Computed values

We ran SevenNet-l3i5 (machine-learned potential) on BaSrIn<sub>4</sub>O<sub>8</sub> (space group Pm) (P = 4 GPa) and found that its volume is 15 Å³/atom.
When CrBO<sub>4</sub> (space group I-4) is calculated with r2SCAN-L, the volume is 12 Å³/atom.
When InB<sub>4</sub>N<sub>2</sub>As<sub>3</sub> (space group R3m) is calculated with rev-vdW-DF2, the volume is 13 Å³/atom.
We ran SOGGA11 on Pd<sub>4</sub>AuCuSn<sub>2</sub> (space group Pmmm) (biaxial ε<sub>∥</sub> = -3%, (001) plane) and found that its volume is 16 Å³/atom.
When anti-La2O3-type Mg<sub>3</sub>N<sub>2</sub> is calculated with BLYP, the volume is 12 Å³/atom.
When MgGeBi<sub>2</sub> (space group P4/mmm) is calculated with optB88-vdW, the volume is 27 Å³/atom.
We ran DFT-PBEsol on Sr3Mn2FeO9 (space group P3m1) and found that its volume is 11 Å³/atom.
We ran DFT (r2SCAN) on CsY<sub>2</sub>H<sub>7</sub> (space group Cmmm) and found that its volume is 17 Å³/atom.